Calculated properties

compound & symmetry & case & method & remark & result & measured \\
\hline
AgPd$_2$Ti & Fm$\bar{3}$m, #225 & - & DFT-PBEsol & - & density of states within about 0.2 eV of the Fermi level 0.996 states/eV per atom; mean Fermi velocity 3.439 10⁵ m/s & - \\
O$_8$Rb$_2$ScTa$_2$ & P4/mmm, #123 & - & MACE-MPA-0 (machine-learned potential) & without LO-TO splitting & highest zone-center phonon frequency 841 cm-1 & - \\
In3Al2As2Sb3 & R3m & - & DFT-PBE & - & formation energy -0.16 eV/atom & - \\
MnAu & Pm-3m & - & DFT-PBEsol & not the ground state & density 13.16 g/cm³; mean distance to the nearest neighbour 2.743 Å; lattice constant a 3.168 Å; mean distance from the Au site to its 8 nearest neighbours 2.743 Å & a = 3.255 Å (β, CsCl type) \\
Cs$_2$CuF$_6$ & Fm$\bar{3}$m, #225 & -4.5% biaxial strain in the (001) plane & rSCAN & - & largest spin moment on one atom 0.514 μB & - \\
Ba2TiSnO6 & Pmm2 & -2% biaxial strain in the (001) plane & rigid-ion Morse (force field) & doubtful & volume 13.2 Å³/atom & - \\
Fe$_3$InIr$_4$ & Pmmm, #47 & - & DFT (LDA) & doubtful: it includes the strain energy of another functional's geometry & formation energy 0.19 eV/atom & - \\
Hf$_2$O$_6$Sn & P$\bar{3}$m1, #164 & - & HSE03 & - & calculated smallest direct gap 4.457 eV & - \\
AlRu$_2$Ti & P4/mmm, #123 & +2% uniaxial strain along [001] & DFT-PBEsol & without LO-TO splitting & highest zone-center phonon frequency 345 cm-1 & - \\
GaTe$_2$Tl & - & two-dimensional crystal & DFT-PBEsol & - & mean distance to the nearest neighbour 2.693 Å; height between the outermost atoms 5.332 Å; lattice constant a 4.191 Å; mean distance from the Tl site to its 4 nearest neighbours 2.790 Å & - \\
Al$_2$BiLaO$_6$ & R32, #155 & - & WC & - & calculated smallest direct gap 2.802 eV & - \\
CdZnO2 & P3m1 & - & DFT-PBEsol & without LO-TO splitting & highest zone-center phonon frequency 550 cm-1 & - \\